Simulation summary

[HSE06] tetragonal MgGeP₂(001)/tetragonal MgGeAs₂(001) junction, lattice match 4 (remark: not checked against measurements): conduction band step from MgGeAs₂ to MgGeP₂ = 0.04 eV
[r²SCAN+rVV10 with HSE06 band edges] Fm-3m PbS(110) on Pca21 ZrO2(110) (remark: this method missed its lab check): conduction band step from ZrO₂ to PbS = -2.32 eV
[r²SCAN+rVV10 with HSE06 band edges] tetragonal ZnSnP₂(110)/cubic SiGe(110) junction (remark: not checked against measurements): conduction band step from SiGe to ZnSnP₂ = 0.12 eV
[r²SCAN+rVV10 with HSE06 band edges] Pbcn BiVO4(010) on P43212 ZnP2(001) (remark: this method missed its lab check): conduction band step from ZnP₂ to BiVO₄ = -0.90 eV
[r²SCAN+rVV10 with HSE06 band edges] R-3 BiI3(0001) on P63mc MgTe(10-10) (remark: this method missed its lab check): conduction band step from MgTe to BiI₃ = -2.63 eV
[r²SCAN+rVV10 with HSE06 band edges] F-43m AlP(110) on Cmc21 Bi2SiO5(110) (remark: this method missed its lab check): conduction band step from Bi₂SiO₅ to AlP = 0.46 eV
[r²SCAN+rVV10 with HSE06 band edges] monoclinic Bi₂O₃(010)/hexagonal InGaO₃(0001) junction (remark: this method missed its lab check): conduction band step from InGaO₃ to Bi₂O₃ = 1.61 eV
[r²SCAN+rVV10 with HSE06 band edges] monoclinic Bi₂Se₃O₁₀(100)/monoclinic InNbO₄(110) junction (remark: this method missed its lab check): conduction band step from InNbO₄ to Bi₂Se₃O₁₀ = -0.44 eV
[r²SCAN+rVV10 with HSE06 band edges] cubic PbSe(110)/monoclinic Cu₂SnS₃(010) junction (remark: this method missed its lab check): conduction band step from Cu₂SnS₃ to PbSe = -0.65 eV
[r²SCAN+rVV10 with HSE06 band edges] Fm-3m PbSe(100) on Cm B4C(010) (remark: this method missed its lab check): conduction band step from B₄C to PbSe = -2.14 eV
[r²SCAN+rVV10 with HSE06 band edges] cubic ScNiSb(100)/orthorhombic MoO₃(100) junction (remark: this method missed its lab check): conduction band step from MoO₃ to ScNiSb = 0.10 eV
[r²SCAN+rVV10 with HSE06 band edges] rhombohedral ScAlCO(011̄2)/cubic Bi₄Si₃O₁₂(100) junction (remark: this method missed its lab check): conduction band step from Bi₄Si₃O₁₂ to ScAlCO = -0.95 eV